When the (10-10) face of CeZnTl (P63/mmc, hexagonal) (ZnTl-terminated, with 2 Ce beneath) is calculated with r²SCAN, the direction-averaged surface stress (tensile positive) is 1.7 N/m.

When the (110) surface of Zr3Ga2 (P4/mbm) (ending in half a plane of Zr over Zr) is calculated with r²SCAN, the direction-averaged surface stress (tensile positive) is 1.2 N/m.

When the (110) face of L12 MnZn3 (Pm-3m, cubic) (terminated by half a layer of Zn, with MnZn beneath) is calculated with r²SCAN, the direction-averaged surface stress (tensile positive) is 1.3 N/m.

When the (001) face of niobium diantimonide (C2/m, monoclinic) (Sb-terminated, with Nb beneath) is calculated with r²SCAN, the direction-averaged surface stress (tensile positive) is 2.6 N/m.

We ran r²SCAN on the (112) face of Fe6AlGe (P4/mmm, tetragonal) (Fe6AlGe-terminated, with Fe6AlGe beneath) and found that its direction-averaged surface stress (tensile positive) is 2.6 N/m.

When the (110) face of LiGe (I41/a, tetragonal) (Li-terminated, with Ge beneath) is calculated with r²SCAN, the direction-averaged surface stress (tensile positive) is 1.2 N/m.

When the (110) surface of rock-salt BaO (Fm-3m) (ending in half a plane of BaO over BaO) is calculated with r²SCAN, the direction-averaged surface stress (tensile positive) is 0.5 N/m.

When the (110) face of HfNiIrAl (F-43m, cubic) (HfNiIrAl-terminated, with HfNiIrAl beneath) is calculated with r²SCAN, the direction-averaged surface stress (tensile positive) is 4.0 N/m.

We ran r²SCAN on the (100) face of hollandite-type KCr4O8 (terminated by half a layer of K, with O beneath) and found that its direction-averaged surface stress (tensile positive) is 0.7 N/m.

We ran r²SCAN on the (110) face of HfNbO4 (I41md, tetragonal) (terminated by 2 O, with HfNb beneath) and found that its direction-averaged surface stress (tensile positive) is 1.1 N/m.

When the (100) face of LaSi5 (C2/m, monoclinic) (Si-terminated, with Si and Si beneath) is calculated with r²SCAN, the direction-averaged surface stress (tensile positive) is 1.6 N/m.

We ran r²SCAN on the (01-12) face of Ti4C3N (R-3m, rhombohedral) (terminated by half a layer of C, with 2 Ti beneath) and found that its direction-averaged surface stress (tensile positive) is -0.3 N/m.